First-principles data

C at the Si site near the SiO₂/polar 4H-SiC interfaces, model no. 3, SiC side of interface 2 between C-face 4H-SiC(000-1) and SiO₂, depth 1.6 Å, site with bonds to 4 C
functional: HSE06
remark: one site in one model; this method missed its lab check; includes rebonding
configuration-coordinate difference ΔQ between the +2 and 0 charge states: 4.0 amu^½ Å

zinc-blende AlAs (F-43m), interstitial H, net spin 1 μB at charge 0 and 0 μB at charge -1
functional: HSE06
remark: one charge is never the lowest (negative U)
configuration-coordinate difference ΔQ between the q = 0 and q = -1 equilibrium geometries: 3.85 amu^½ Å
max. atomic displacement, 0/-1: 0.47 Å

4H-SiC, S_{C}–V_{C} complex, at the h site of C and the k site of C, spin moment 0 μB in charge state +2 and 1 μB in charge state +1
functional: r2SCAN
configuration-coordinate difference ΔQ between the q = +2 and q = +1 equilibrium geometries: 2.60 amu^½ Å
max. atomic displacement, +2/+1: 0.37 Å

cubic In₂O₃, As_{O}, spin magnetic moments of 1 and 0 μB in charge states +2 and +1, respectively
functional: DD-r2SCAN
remark: it has rearranged away from the named sites; one charge is never the lowest (negative U)
configuration-coordinate difference ΔQ between the q = +2 and q = +1 equilibrium geometries: 2.69 amu^½ Å
max. atomic displacement, +2/+1: 0.12 Å